Computed values

We ran r²SCAN on LaNi2Zn9 (space group I4_1/amd, #141) (remark: metallic, and in good metals electrons carry most of the heat) and found that its bulk-to-shear modulus ratio is 2.30, its longitudinal acoustic velocity is 4.58 km/s, its shear wave velocity is 2.40 km/s, its mean acoustic wave velocity is 2.69 km/s, its characteristic Debye temperature Θ is 324 K and its amorphous limit of the lattice thermal conductivity is 0.86 W/m·K.
When Ba3CCl4O3 (space group Pnma, #62) is calculated with r2SCAN shifted to the HSE06 gap, the long-wavelength refractive index is 1.72, the ε_inf is 2.97, the RI at 589 nm is 1.74, the optical birefringence (λ → ∞) is 0.040, the birefringence at 589 nm is 0.042 and the constringence is 52.
When anatase-type zirconium oxide is calculated with r2SCAN shifted to the HSE06 gap, the ordinary refractive index at 589 nm is 2.00 and the refractive index at 589 nm for light polarized along c is 1.98. Experimentally, ZrO2 (phase not stated) has a refractive index of 2.1 (at 633 nm) and a refractive index of 2.2 (at 633 nm).
We ran r²SCAN on IrPtSc2 (space group P4/mmm, #123) and found that its λ at the reflectance dip is 410 nm and its reflectance at the dip minimum is 26 %.